1. SnCO3 (space group R-3c): r2SCAN ρ_calc 4.20 g/cm³, energy above the convex hull of competing phases 230 meV per atom, atomisation energy per atom 5.18 eV/atom
2. tetragonal HfCl₂F₂ (space group I4/mmm): r2SCAN ρ_calc 3.81 g/cm³, energy above the convex hull of competing phases 71 meV per atom, atomisation energy per atom 5.17 eV/atom
3. orthorhombic RhGe₂ (space group Cmce): r2SCAN ρ_calc 8.46 g/cm³, energy above the convex hull of competing phases 66 meV per atom, atomisation energy per atom 4.71 eV/atom, Fermi-level density of states 0.37 per eV per atom
4. orthorhombic Ba₂La₂CuGa₃ (space group Pmm2): r²SCAN+rVV10 ρ_calc 5.82 g/cm³, energy above the convex hull of competing phases 81 meV per atom, atomisation energy per atom 3.68 eV/atom, Fermi-level density of states 0.51 per eV per atom
5. orthorhombic SrMgHfO₄ (space group Pmc2₁): r2SCAN ρ_calc 6.81 g/cm³, atomisation energy per atom 6.36 eV/atom
6. tetragonal TmNi₂Ge₂ (space group I4/mmm): r2SCAN ρ_calc 9.24 g/cm³, energy above the convex hull of competing phases -33 meV per atom, Fermi-level density of states 0.59 per eV per atom
7. tetragonal Ac₂RuTl (space group P4/mmm): r²SCAN+rVV10 ρ_calc 10.72 g/cm³, atomisation energy per atom 4.38 eV/atom, Fermi-level density of states 0.68 per eV per atom
8. rhombohedral thallium antimony telluride (space group R-3m): r²SCAN+rVV10 ρ_calc 7.25 g/cm³, energy above the convex hull of competing phases -24 meV per atom, atomisation energy per atom 2.78 eV/atom; vs experiment: density = 7.26 g/cm³